With r2SCAN+U, we obtain for Cs2Fe2P3O8F7 in Aea2 a n(Cs 5p) per atom summed over filled states of 6.0, a centroid of the occupied Cs 5p PDOS (E_VBM = 0) of -5.90 eV, a n(Fe 3d) per atom summed over filled states of 5.5, a centroid of the occupied Fe 3d PDOS (E_VBM = 0) of -5.64 eV, a n(P 3p) per atom summed over filled states of 1.0 and a centroid of the occupied P 3p PDOS (E_VBM = 0) of -5.33 eV.
Calculations on Rh2ZnSn2 in P4/mbm with r²SCAN yield a n(Sn 5p) per atom summed over filled states of 2.7 and a normalized first moment of the occupied Sn 5p projected density of states about E_F of -4.07 eV.
Calculations on Ba3AgTl2 in Cmmm with r²SCAN yield a n(Ba 5p) per atom summed over filled states of 6.0, a normalized first moment of the occupied Ba 5p projected density of states about E_F of -14.31 eV, a n(Ag 4d) per atom summed over filled states of 9.9, a normalized first moment of the occupied Ag 4d projected density of states about E_F of -4.81 eV, a n(Tl 6s) per atom summed over filled states of 1.7 and a normalized first moment of the occupied Tl 6s projected density of states about E_F of -6.36 eV.
With r²SCAN, we obtain for Sc3Ru2Cu in Cmmm a n(Sc 3d) per atom summed over filled states of 1.8, a normalized first moment of the occupied Sc 3d projected density of states about E_F of -2.03 eV, a n(Ru 4d) per atom summed over filled states of 7.6, a normalized first moment of the occupied Ru 4d projected density of states about E_F of -1.98 eV, a n(Cu 3d) per atom summed over filled states of 9.7 and a normalized first moment of the occupied Cu 3d projected density of states about E_F of -3.42 eV.
Calculations on C12H16N2O4S in C2 with r2SCAN+rVV10 yield a n(C 2p) per atom summed over filled states of 2.9, a centroid of the occupied C 2p PDOS (E_VBM = 0) of -4.31 eV, a n(H 1s) per atom summed over filled states of 0.6, a centroid of the occupied H 1s PDOS (E_VBM = 0) of -5.97 eV, a n(O 2p) per atom summed over filled states of 4.9 and a centroid of the occupied O 2p PDOS (E_VBM = 0) of -2.40 eV.
Calculations on C15H16INO3 in P21 with r2SCAN+rVV10 yield a n(N 2p) per atom summed over filled states of 3.4, a centroid of the occupied N 2p PDOS (E_VBM = 0) of -5.30 eV, a n(I 5p) per atom summed over filled states of 5.0 and a centroid of the occupied I 5p PDOS (E_VBM = 0) of -0.78 eV.
With r²SCAN, we obtain for SrAu2ZnGe in Imm2 a n(Au 5d) per atom summed over filled states of 9.7, a normalized first moment of the occupied Au 5d projected density of states about E_F of -4.79 eV, a n(Zn 3d) per atom summed over filled states of 10, a normalized first moment of the occupied Zn 3d projected density of states about E_F of -7.44 eV, a n(Ge 4s) per atom summed over filled states of 1.7 and a normalized first moment of the occupied Ge 4s projected density of states about E_F of -8.75 eV.
With r2SCAN+rVV10, we obtain for TlCdBr2F in P21/m a n(Tl 6s) per atom summed over filled states of 1.9, a centroid of the occupied Tl 6s PDOS (E_VBM = 0) of -2.47 eV, a n(Tl 6p) per atom summed over filled states of 0.5, a centroid of the occupied Tl 6p PDOS (E_VBM = 0) of -2.24 eV, a n(Cd 4d) per atom summed over filled states of 10 and a centroid of the occupied Cd 4d PDOS (E_VBM = 0) of -7.04 eV.
With r2SCAN+U+rVV10, we obtain for CsTl2MoBr6 in P21/c a n(Cs 5p) per atom summed over filled states of 6.0, a centroid of the occupied Cs 5p PDOS (E_VBM = 0) of -7.63 eV, a n(Tl 6s) per atom summed over filled states of 1.9, a centroid of the occupied Tl 6s PDOS (E_VBM = 0) of -3.84 eV, a n(Tl 6p) per atom summed over filled states of 0.9 and a n(Mo 4d) per atom summed over filled states of 4.6.
Calculations on Ni2TiSi in P63/mmc with r²SCAN yield a n(Ni 3d) per atom summed over filled states of 8.8, a normalized first moment of the occupied Ni 3d projected density of states about E_F of -2.80 eV, a n(Ti 3d) per atom summed over filled states of 2.9, a normalized first moment of the occupied Ti 3d projected density of states about E_F of -2.46 eV, a n(Si 3p) per atom summed over filled states of 3.2 and a normalized first moment of the occupied Si 3p projected density of states about E_F of -4.30 eV.
With r²SCAN, we obtain for La12Ga6C in R-3 a n(Ga 4p) per atom summed over filled states of 2.1, a normalized first moment of the occupied Ga 4p projected density of states about E_F of -1.11 eV, a n(C 2p) per atom summed over filled states of 3.0 and a normalized first moment of the occupied C 2p projected density of states about E_F of -2.17 eV.
Calculations on CsCeAuTe3 in Cmcm with r2SCAN+rVV10 yield a n(Cs 5p) per atom summed over filled states of 6.0, a centroid of the occupied Cs 5p PDOS (E_VBM = 0) of -8.56 eV, a n(Ce 5d) per atom summed over filled states of 2.3, a n(Ce 4f) per atom summed over filled states of 1.1, a centroid of the occupied Ce 4f PDOS (E_VBM = 0) of -0.71 eV and a n(Au 5d) per atom summed over filled states of 9.7.
With r²SCAN, we obtain for SrCa2Pd6Pt3 in R-3m a n(Pd 4d) per atom summed over filled states of 9.4, a normalized first moment of the occupied Pd 4d projected density of states about E_F of -2.79 eV, a n(Pt 5d) per atom summed over filled states of 9.2 and a normalized first moment of the occupied Pt 5d projected density of states about E_F of -2.64 eV.
Calculations on RbBa2TeO6 in P21/c with r²SCAN yield a n(Rb 4p) per atom summed over filled states of 5.9, a normalized first moment of the occupied Rb 4p projected density of states about E_F of -9.18 eV, a n(Ba 5p) per atom summed over filled states of 5.9, a normalized first moment of the occupied Ba 5p projected density of states about E_F of -10.70 eV, a n(Te 5s) per atom summed over filled states of 0.7 and a normalized first moment of the occupied Te 5s projected density of states about E_F of -8.40 eV.
Calculations on Y2(CN2)3 in R-3c with r²SCAN yield a n(Y 4d) per atom summed over filled states of 1.2, a centroid of the occupied Y 4d PDOS (E_VBM = 0) of -3.40 eV, a n(C 2p) per atom summed over filled states of 1.9, a centroid of the occupied C 2p PDOS (E_VBM = 0) of -4.31 eV, a n(N 2p) per atom summed over filled states of 3.9 and a centroid of the occupied N 2p PDOS (E_VBM = 0) of -2.83 eV.
Calculations on Cs6Rb2Au2O in C2/m with r²SCAN yield a n(O 2p) per atom summed over filled states of 5.4 and a normalized first moment of the occupied O 2p projected density of states about E_F of -2.06 eV.
Calculations on CsAgZnCl5 in C2/c with r2SCAN+rVV10 yield a n(Cl 3p) per atom summed over filled states of 5.6 and a centroid of the occupied Cl 3p PDOS (E_VBM = 0) of -1.96 eV.
With r2SCAN+rVV10, we obtain for CdZnTe2 in P3m1 a n(Te 5p) per atom summed over filled states of 5.1 and a centroid of the occupied Te 5p PDOS (E_VBM = 0) of -2.32 eV.
Calculations on TiSnS3 in P21/m with r2SCAN+rVV10 yield a n(Ti 3d) per atom summed over filled states of 2.6, a normalized first moment of the occupied Ti 3d projected density of states about E_F of -3.44 eV, a n(Sn 5s) per atom summed over filled states of 1.7, a normalized first moment of the occupied Sn 5s projected density of states about E_F of -6.06 eV, a n(Sn 5p) per atom summed over filled states of 1.7 and a n(S 3p) per atom summed over filled states of 4.6.
With r²SCAN, we obtain for TmNiAl in P-62m a n(Tm 5d) per atom summed over filled states of 2.2, a normalized first moment of the occupied Tm 5d projected density of states about E_F of -2.34 eV, a n(Ni 3d) per atom summed over filled states of 8.9, a normalized first moment of the occupied Ni 3d projected density of states about E_F of -2.00 eV, a n(Al 3p) per atom summed over filled states of 2.3 and a normalized first moment of the occupied Al 3p projected density of states about E_F of -2.80 eV.
With r2SCAN+rVV10, we obtain for Rb2(SH)I in P21/m a n(I 5p) per atom summed over filled states of 5.7 and a centroid of the occupied I 5p PDOS (E_VBM = 0) of -0.95 eV.
With r²SCAN, we obtain for Pt7SnGe2 in I4/mmm a n(Ge 4s) per atom summed over filled states of 1.4, a normalized first moment of the occupied Ge 4s projected density of states about E_F of -10.33 eV, a n(Ge 4p) per atom summed over filled states of 2.8 and a normalized first moment of the occupied Ge 4p projected density of states about E_F of -5.17 eV.
With r²SCAN, we obtain for Ca5In2 in Ibam a n(In 5s) per atom summed over filled states of 1.6, a normalized first moment of the occupied In 5s projected density of states about E_F of -5.13 eV, a n(In 5p) per atom summed over filled states of 4.0 and a normalized first moment of the occupied In 5p projected density of states about E_F of -0.98 eV.
With r2SCAN+rVV10, we obtain for C22H22N4NiO4 in P-1 a n(C 2p) per atom summed over filled states of 2.6, a centroid of the occupied C 2p PDOS (E_VBM = 0) of -5.77 eV, a n(O 2p) per atom summed over filled states of 4.7 and a centroid of the occupied O 2p PDOS (E_VBM = 0) of -4.33 eV.